compound; case; method; remark; smallest pseudocubic lattice constant [Å]; intermediate edge length of the pseudocubic cell [Å]; maximum pseudocubic lattice parameter [Å]
(Al, Ta):Hf0.5Zr0.5O2, antipolar orthorhombic Pbca, Al/(all cations) = 12.5%, Ta/(all cations) = 12.5%; σ = 0, single SQS configuration, Hf12Zr12Al4Ta4O64; r2SCAN+rVV10; not checked against measurements; 4.944; 5.019; 5.177
antipolar orthorhombic Hf0.5Zr0.5O2 (space group Pbca) in which gadolinium and germanium substitute for 6.25% and 3.12% of the cations, respectively, and 1.56% of the oxygen sites are left empty to compensate; σ = 0, single SQS configuration, Zr15Hf14Gd2GeO63; DFT (PBEsol); not checked against measurements; 5.035; 5.065; 5.243
P21/c monoclinic phase of HfO2 with Ti dopants occupying 12.5% of cation sites; on a (001) polar-phase template at -2% epitaxial strain, in its own energetically favored orientation, one Hf28Ti4O64 quasirandom configuration; DFT (r2SCAN); not checked against measurements; 4.890; 5.134; 5.323
antipolar orthorhombic (Pbca) ZrO2 doped with 18.8 cat.% Gd, charge-compensated by oxygen vacancies on 4.69% of the O sites; σ = 0, single SQS configuration, Zr26Gd6O61; DFT (PBEsol); "not checked against measurements; the antipolar phase is strongly distorted; a more distorted form of the stress-free antipolar phase is lower"; 5.098; 5.157; 5.256
ZrO2 in the antipolar Pbca structure with a cation-site Ce doping level of 6.25%; on a (111) polar-phase template at -2% epitaxial strain, in its own energetically favored orientation, one Zr30Ce2O64 quasirandom configuration; r2SCAN+rVV10; not checked against measurements; 5.035; 5.072; 5.238
monoclinic (P21/c) ZrO2 with Zn on 3.12% of the cation sites and Mo on 3.12% of the cation sites; stress-free, one quasi-random Zr30ZnMoO64 cell; hybrid DFT (HSE06); not checked against measurements; 5.142; 5.183; 5.325
tetragonal ZrO2 (P42/nmc) with cation sites 6.25% occupied by Si and O sites 1.56% vacant, uncompensated; σ = 0, single SQS configuration, Zr30Si2O63; DFT (LDA); not checked against measurements; 5.012; 5.046; 5.058
polar o-phase of HfO2 (Pca2₁); polar-phase (001) in-plane lattice, ε∥ = +1%, this phase in its lowest-energy epitaxial orientation; DFT (r2SCAN); not checked against measurements; 5.006; 5.080; 5.299
t-phase HfO2 (space group P42/nmc) with 6.25 cation% Sn; on a (111) polar-phase template at -2% epitaxial strain, in its own energetically favored orientation, one Hf30Sn2O64 quasirandom configuration; DFT (PBEsol); "not checked against measurements; the tetragonal cell is distorted, and is tetragonal only on average"; 5.100; 5.103; 5.262
Ta,N-codoped t-HfO2 (P42/nmc) with 12.5% Ta on the cation sublattice and 6.25% N on the anion sublattice; σ = 0, single SQS configuration, Hf28Ta4O60N4; DFT (LDA); "not checked against measurements; the tetragonal cell is distorted, and is tetragonal only on average"; 4.997; 5.033; 5.119
(Y, Ta):ZrO2, antipolar orthorhombic Pbca, Y/(all cations) = 3.12%, Ta/(all cations) = 3.12%; σ = 0, single SQS configuration, Zr30YTaO64; DFT (r2SCAN); not checked against measurements; 5.049; 5.102; 5.271
polar orthorhombic (Pca21) Hf0.5Zr0.5O2 with Sc on 6.25% of the cation sites and compensating vacancies on 1.56% of the O sites; clamped to the polar phase's (001) plane at -3% biaxial strain, in its own lowest orientation, one quasi-random Hf15Zr15Sc2O63 cell; DFT (PBEsol); not checked against measurements; 4.883; 5.076; 5.296
neodymium-doped ZrO2, monoclinic P21/c polymorph, 6.25% cation-site substitution, 1.56% of O sites vacant as compensation; on a (001) polar-phase template at +2% epitaxial strain, in its own energetically favored orientation, one Zr30Nd2O63 quasirandom configuration; DFT (PBEsol); not checked against measurements; 5.175; 5.176; 5.385
magnesium-doped HfO2, monoclinic P21/c polymorph, 3.12% cation-site substitution, 1.56% of O sites vacant as compensation; on a (001) polar-phase template at -2% epitaxial strain, in its own energetically favored orientation, one Hf31MgO63 quasirandom configuration; DFT (LDA); not checked against measurements; 4.876; 5.070; 5.297
P21/c monoclinic HfO2 with 12.5% Gd and 6.25% Ti cation-site substitution and 3.12% compensating O-site vacancies; σ = 0, single SQS configuration, Hf26Gd4Ti2O62; r2SCAN+rVV10; not checked against measurements; 5.140; 5.216; 5.260
tetragonal (P42/nmc) HfO2 with Al on 12.5% of the cation sites and F on 6.25% of the anion sites; stress-free, one quasi-random Hf28Al4O60F4 cell; DFT (PBEsol); "not checked against measurements; the tetragonal cell is distorted, and is tetragonal only on average"; 5.004; 5.036; 5.190
(Lu, Nb) co-doped monoclinic ZrO2 (P21/c) with 12.5% Lu and 12.5% Nb on the cation sites; σ = 0, single SQS configuration, Zr24Lu4Nb4O64; DFT (LDA); not checked against measurements; 5.077; 5.182; 5.229
t-phase ZrO2 (P42/nmc) with 9.38% Mn (cation-site basis) and 4.69% compensating O vacancies (O-site basis); σ = 0, single SQS configuration, Zr29Mn3O61; DFT (r2SCAN); "not checked against measurements; an electronic state is unsure"; 5.093; 5.096; 5.163
tetragonal (P42/nmc) ZrO2 with Mg on 6.25% of the cation sites and compensating vacancies on 3.12% of the O sites; clamped to the polar phase's (001) plane at +2% biaxial strain, in its own lowest orientation, one quasi-random Zr30Mg2O62 cell; r2SCAN+rVV10; "not checked against measurements; the tetragonal cell is distorted, and is tetragonal only on average"; 5.032; 5.168; 5.344
P21/c monoclinic phase of Hf0.5Zr0.5O2 with Te dopants occupying 6.25% of cation sites; σ = 0, single SQS configuration, Hf15Zr15Te2O64; DFT (LDA); not checked against measurements; 5.090; 5.163; 5.264
monoclinic HfO2 (P21/c) with uncompensated O vacancies on 1.56% of O sites; unstrained Hf32O63 supercell; hybrid DFT (HSE06); not checked against measurements; 5.126; 5.174; 5.297
tetragonal (P42/nmc) Hf0.5Zr0.5O2 with Ti on 12.5% of the cation sites; clamped to the polar phase's (111) plane at 0% biaxial strain, in its own lowest orientation, one quasi-random Hf14Zr14Ti4O64 cell; DFT (LDA); "not checked against measurements; the tetragonal cell is distorted, and is tetragonal only on average"; 4.995; 4.999; 5.175
strontium-doped HfO2, monoclinic P21/c polymorph, 6.25% cation-site substitution, 3.12% of O sites vacant as compensation; on a (001) polar-phase template at +2% epitaxial strain, in its own energetically favored orientation, one Hf30Sr2O62 quasirandom configuration; DFT (PBEsol); not checked against measurements; 5.123; 5.153; 5.359
Sc,F-codoped t-HfO2 (P42/nmc) with 3.12% Sc on the cation sublattice and 1.56% F on the anion sublattice; σ = 0, single SQS configuration, Hf31ScO63F; DFT (LDA); not checked against measurements; 5.005; 5.005; 5.102